InAl7P2As6 (Pm) by r2SCAN+D4 -> calculated widest band gap in the vicinity of the Fermi level 1.749 eV, calculated HOMO-LUMO energy gap ΔEHL 1.749 eV
hafnium germanate (C2/c, #15), boron substitutional on germanium (B_Ge), 1 in 4 by DFT (r2SCAN) -> lattice constant a 6.761 angstrom, lattice parameter b 10.46 angstrom, c lattice constant 4.780 angstrom, average distance from the impurity site to the 4 nearest atoms 1.527 angstrom, relative change in volume per atom -3.205 %